Crystal, Space group, System, Method, Remark, Ionisation energy [eV], measured
GeBi2S2Te2, R3m, "atomically thin sheet, 1 ML", hybrid DFT (HSE06), "doubtful: the step to a band edge, which was taken from another method's bands, may not hold here", 5.4, -
chalcopyrite cadmium germanium diarsenide, I-42d, "(110)-oriented surface, 16.8 Å slab", DFT (r2SCAN), -, 5.2, -
ordered Sn0.75Ge0.25S2, P2/m, "atomically thin sheet, 2L", MS2, -, 6.9, -
KInTe2, I4/mcm, "(101) surface, 5.7 Å film", AM05, -, 4.3, -
W2MoTe2SSe3, -, atomically thin sheet, DFT (PBEsol), doubtful, 5.0, -
rhombohedral aluminium carbide, -, "(10-11)-oriented surface, 14.4 Å slab", hybrid DFT (HSE06), -, 4.8, -
AlGa2B3N6, Cm, "(010)-oriented surface, 12.9 Å slab", HSE03, "doubtful: the cells may differ in a second way, such as a distortion that only some of them made, so their differences needn't come from the stated change", 5.4, -
Sr2NF, R-3m, "(11-20) surface, 3.8 Å film", DFT (PBE), -, 2.2, -
ordered Hf0.5Zr0.25Ti0.25S2, P2/m, "atomically thin sheet, 3L", vdW-DF-C09, -, 6.2, -
Ga3Al2P2As3, R3m, "(11-20) surface, 8.0 Å film", PBE+D3, -, 5.3, -
stishovite (SiO2), P42/mnm, "(001) surface, 8.1 Å film", DFT (PBE), -, 6.8, SiO2 (amorphous): ionisation energy = 9.4 eV
Si2CGe, P3m1, "(11-20)-oriented surface, 6.9 Å slab", DFT (PBEsol), -, 4.4, -